Computed values

reaction SiH2I2* → SiHI2* + H* on Si-terminated PtSi(011) (axes b < a < c) precovered with 3.8 CH2CHCH2 per nm², slab cell with a surface area of 1.58 nm² by rev-vdW-DF2 (remark: not checked against measurements) → ΔEr (each adsorbed species calculated separately) -0.57 eV
elementary step AlH3* → AlH2* + H* on the Al/Cu-terminated θ-CuAl2(101) surface by rev-vdW-DF2 (remark: this method puts whole depositions too far uphill) → ΔEr (each adsorbed species calculated separately) -0.09 eV